Computed values

Task: estimate the r²SCAN+rVV10 result for a freestanding ZrO2 membrane with (010) faces and 6 cation layers, derived from the polar oIII polymorph (Pca2_1) (polar axis c, with 1 HF taken up on each face per 27 Å² cell) (remark: not checked against measurements).
Answer: cation Bader charge averaged over cation layer 1 on both sides (layer 1 = outermost) 2.66 e, cation Bader charge averaged over cation layer 2 on both sides (layer 1 = outermost) 2.67 e and cation Bader charge averaged over cation layer 3 on both sides (layer 1 = outermost) 2.68 e

Task: estimate the r²SCAN result for Ru→Al substitution (Ru in place of Al) at the Σ3 (111)[1-10] symmetric tilt GB in CsCl-structure IrAl (one solute atom per 0.62 nm²) (remark: not checked against measurements; the fracture surfaces are metastable).
Answer: Rice-Wang change in work of separation per solute atom, solute left in its as-cleaved position (negative if embrittling) 0.67 eV, work of separation with solute minus that without, per area (solute not moved to another surface site after cleavage) 0.17 J m-2 and surface segregation energy from a substitutional site in bulk IrAl, solute left at its as-cleaved site (negative if bound) -0.85 eV

Q: What does PBE0-D3(BJ) give for gaseous CrO2(NEt2)2?
A: The R(Cr-O), central atom-ligand is 1.563 Å, the R(Cr-N), central atom-ligand is 1.797 Å, the IAO atomic charge at the Cr centre is 1.39 e and the net atomic charge of the central chromium atom by Bader partitioning is 2.06 e.

Q: What does binary-encounter-Bethe (BEB) theory on Hartree-Fock orbitals with an ωB97M-V threshold give for gaseous GeCl3(NHMe) (name: trichloro(methylamino)germane) (remark: not checked against measurements)?
A: The maximum total electron-impact ionization cross section is 16.4 Å² and the energy of the electron-impact ionisation cross-section maximum is 74 eV.

Q: What does rev-vdW-DF2//r²SCAN+rVV10 give for the reaction BH3(g) → BH2* + H* (dissociative adsorption) at the two atoms of one dimer (bare Ge and bare Ge) on clean Ge(001)-2×1 (2.56 nm² cell) (remark: not checked against measurements; other bonds change too)?
A: The reaction energy relative to the separated reactants is -1.22 eV.

Q: What does GGA-PBEsol give for the clean ZrN(100) surface with an adsorbed Ti_6 cluster (lowest form found, unreacted with the surface) (remark: the same calculation in r2SCAN+rVV10 missed its lab check; the program warned about an electronic state; its magnetic state differs between methods)?
A: The per-atom dissociation energy of the supported cluster into isolated adatoms is 1.21 eV, the adatom detachment energy (one atom, final state an isolated adatom) is 1.64 eV, the energy per atom relative to the bulk metal is 0.76 eV, the cohesive energy per atom of the adsorbed cluster, including its bonding to the surface, vs. free atoms (positive = bound) is 5.07 eV, the energy to split into supported clusters of 4 and 2 atoms is 1.39 eV and the energy to split into supported clusters of 3 and 3 atoms is 2.61 eV.

Q: What does ωB97M-V/SMD//B3LYP-D4 give for OH⁻-induced splitting of GeH3-SiH3 (SiGe model cluster) at its Ge–Si bond under aqueous conditions (3 further explicit waters, etchant at 1 mol/L, direct path with no adduct) (remark: this method missed its lab check; ωB97M-V's barriers for Ge and SiGe are far above those from measured etch rates)?
A: The Gibbs free energy of activation ΔG‡ at 25 °C for the greatest climb from the reactants or any previously reached minimum is 112.9 kJ/mol, the lg(k/s⁻¹) per bond from Eyring theory at 25 °C and c(etchant) = 1 mol/L is -7.0 and the log_10 of the per-bond second-order Eyring rate constant (M⁻¹ s⁻¹) at 25 °C in the dilute limit is -7.0.

Q: What does RPBE give for the metal-to-metal interface of fcc Cu(001) with an interfacial O dose of 15.6 × 10¹⁴ at/cm² (listed from the bottom up, close-packed rows parallel) (remark: the same calculation in r2SCAN missed its lab check; an idealized interface; the parted faces rebuild; a lower structure may exist)?
A: The W_sep,min is 0.20 J m-2.

Q: What does transition-state theory on rev-vdW-DF2//r²SCAN+rVV10 give for the reaction O-H* + Hf(NEtMe)4 → O-Hf(NEtMe)3* + HNEtMe (Hf(NEtMe)4 = tetrakis(ethylmethylamido)hafnium) on wurtzite-type CoO(0001) surface with a bridging OH coverage of 5.7 nm⁻² (model of the native oxide of Co) (1.40 nm² cell, gas at 10 Pa) (remark: this method missed its lab check on sticking probabilities; this method nearly closes the oxide's gap)?
A: The log10 k_r (reverse reaction, k_r in s⁻¹) at 250 °C is 4.0 and the log10 of the reaction probability at 250 °C is 0.0.

Q: What does HSE06 give for Sc/Nb co-doped tetragonal HfO2 (P42/nmc) with 12.5% Sc and 12.5% Nb on the cation sites (stress-free, one quasi-random Hf24Sc4Nb4O64 cell) (remark: the same calculation in r2SCAN+rVV10 missed its lab check; the tetragonal cell is distorted, and is tetragonal only on average)?
A: The average clamped static dielectric constant is 48.8, the minimum principal static dielectric constant (clamped, constant strain) is 17.9, the ε_2^S (static, ε_1^S ≤ ε_2^S ≤ ε_3^S, principal values) is 59.0 and the largest eigenvalue of the static dielectric tensor at fixed strain is 69.6.

Q: What does r²SCAN on r²SCAN+rVV10 geometries give for an O atom (in O2; bonded to O, and to C of the surface; accepting an H bond from O) of reacted O2 (turned into CH3O2 (with CH3 from the slab, on Si)) on low-cristobalite SiO2 (101) facet carrying trimethylsilyloxy groups at 2.4/nm² and OH at 2.4/nm² (coverage 0.61 per nm²) (remark: one of several forms of this termination; other products may be lower; less sure, as electrons probably drifted into a level that the hole pulls down)?
A: The Bader charge on core-ionised O, counting the hole's positive charge is -0.36 e and the extra electrons in the adsorbate's Bader volumes with the core hole relative to the ground state (overestimate of charge transfer) is 0.47.

Task: estimate the transition-state theory on HSE06-D3(BJ)//r²SCAN+rVV10 with a ωB97M-V cluster correction result for the etch step (*Si)2(*SiH)Si(NH2) + HF(g) → (*Si)2SiF(NH2) + *SiH2 (HF breaking the Si-Si dimer bond) on Si(100)-2×1 with each dimer capped by one NH2 and one H and all NH2 aligned along one side of the row (1.18 nm² cell) (remark: r2SCAN+rVV10 missed its lab check on barriers; a higher saddle may lie on the way).
Answer: log10 of the reaction rate per free site in s⁻¹ from the gas phase at 1 Torr and 250 °C -7.3, log10 of the reaction rate per free site in s⁻¹ from the gas phase at 1 Torr and 600 °C -2.9, decadic logarithm of the barrier-crossing rate constant in s⁻¹ from the adsorbed state at 25 °C -15.8, decadic logarithm of the barrier-crossing rate constant in s⁻¹ from the adsorbed state at 250 °C -3.1 and decadic logarithm of the barrier-crossing rate constant in s⁻¹ from the adsorbed state at 600 °C 3.7

Q: What does ωB97X-D3(BJ) give for the gas-phase silylation reaction Co(CH2CHCH2)(CO)3 + Si2H6 → Co(SiH3)(CO)3 + SiH3CH2CHCH2?
A: The entropy of reaction at 298 K and 1 bar is 47.1 J/(mol K) and the ZPE contribution to the enthalpy of reaction is -1.6 kJ/mol.

Task: estimate the r²SCAN+rVV10 result for one HCl molecule in low-k organosilicate glass (SiCOH) with a 1:1 CH3:Si ratio (Si22C22O33H66 supercell) (at one cell's bottleneck, centred 1.46 Å from the nearest atom of the undisturbed glass, closest contact H to H 2.29 Å, at the transition state) (remark: the glass is a bond-switching model; the top is approximate, as no saddle converged).
Answer: net Bader charge on the molecule 0.00 e, guest molecule bond length 1.282 Å, maximum displacement d_max of any glass atom 2.45 Å, strain energy E_strain of the host glass 0.23 eV and residual network strain energy once the penetrant is removed 0.09 eV

Q: What does B2GP-PLYP-D3(BJ)//ωB97X-D3(BJ) give for TiH2F⁻ formation by electron attachment to gas-phase TiH2F2 with loss of a neutral fluorine atom (remark: not checked against measurements)?
A: The thermochemical threshold at 0 K is 5.03 eV.

Task: estimate the r²SCAN+rVV10 result for gallium-doped wurtzite AlN (33.3% of cation sites) (stress-free, one quasi-random Al32Ga16N48 cell, uniform polarization reversal through the layered hexagonal structure).
Answer: P_s along c (ΔP/2) 135.6 μC cm⁻², average displacement of the anions with respect to the cations 1.218 Å and path-averaged Z* per anion -2.97 e

Task: estimate the optB88-vdW//rev-vdW-DF2 result for MoO(OH)Br2* → MoOBr2* + OH* on the Si-terminated (10-11) surface of hexagonal MoSi2 (remark: the same calculation in rev-vdW-DF2 missed its lab check).
Answer: activation energy (E_a) relative to the adsorbed reactant state 0.29 eV

Q: What does transition-state theory on rev-vdW-DF2//r²SCAN+rVV10 give for the reaction [C5H14NSi]* + Hf(NMe2)4 → NMe2* + [C5H14NSi]Hf(NMe2)3* (Hf(NMe2)4 = tetrakis(dimethylamido)hafnium) at a full inhibitor layer of (dimethylamino)trimethylsilane (bound by SiMe3(NMe2) → SiC5H14N* + ½ H2; 1.8 per nm²) on Pt (111), bare (1.67 nm² cell, gas at 10 Pa) (remark: not checked against measurements; the product can fall back, so it assumes a further step that takes 1 s; with estimated vibrations)?
A: The log10 of the net rate per site in s⁻¹ at 150 °C, ignoring competing reactions is -24.2, the log10 of the net rate per site in s⁻¹ at 250 °C, ignoring competing reactions is -23.1 and the log10 of the net rate per site in s⁻¹ at 350 °C, ignoring competing reactions is -22.3.

Q: What does r²SCAN + dilute-defect thermodynamics give for a native silicon interstitial (Si_{i}) in HfSi [Pnma, #62] (in an open site, not as a dumbbell, lowest such form found) (remark: not checked against measurements)?
A: The E_f^eff (300 °C, stoichiometric) is 4.86 eV, the apparent activation energy of defect formation at 300 °C for a 0.2 at.% Hf excess is 7.12 eV and the apparent activation energy of defect formation at 300 °C for a 0.2 at.% Si excess is 3.13 eV.

Task: estimate the r²SCAN with HSE06 band edges result for a lanthanum-on-zinc substitution (LaZn) in GaInZnO4 [R3m, #160] (remark: a further charge may be stable; this method missed its lab check).
Answer: upper limit of the stable charge-state range 1 e and lowest stable defect charge state 0.00 e

Task: estimate the harmonic transition-state theory on optB88-vdW//rev-vdW-DF2 result for MoO2Cl2* + Al* → MoO2Cl* + AlCl* on Mo(321) (remark: the same calculation in rev-vdW-DF2 missed its lab check on barriers; the barrier may be too low, as DFT didn't follow the whole path).
Answer: log10(k_f/s⁻¹) at 200 °C, per site at unit coverages 6.9, log10(k_f/s⁻¹) at 300 °C, per site at unit coverages 8.0, log10(k_f/s⁻¹) at 400 °C, per site at unit coverages 8.8 and log10 of the reverse rate constant in s⁻¹ at 300 °C, per site at unit coverages 6.0

Task: estimate the HSE06 result for rhodium at an interstitial site (Rh_{i}) in 4H-SiC [P6_3mc, #186] (net spin 2 μB at charge +1 and 1 μB at charge 0, in a metastable form at charge +1).
Answer: generalized coordinate change ΔQ, charge states +1/0 3.88 amu^½ Å and max. atomic displacement, +1/0 0.54 Å

Q: What does rev-vdW-DF2 give for the reaction Ti(cyclo[CCHCHCHCH])(Cp)* → Ti(Cp)* + cyclo[CCHCHCHCH]* on Si-terminated TiSi(210) (axes b < c < a) (remark: this method puts whole depositions too far uphill)?
A: The ΔE_r (each adsorbed species calculated separately) is 0.12 eV.

Q: What does RPBE//rev-vdW-DF2 give for W(CO)5* → W(CO)4* + CO* on W(110) (remark: this method puts whole depositions too far uphill)?
A: The ΔE_r (each adsorbed species calculated separately) is -0.06 eV.